Calculated properties

At the PBE+U level, rhombohedral Mn₃CuV₄O₁₂ (space group #148) shows an E_form of -2.12 eV per atom.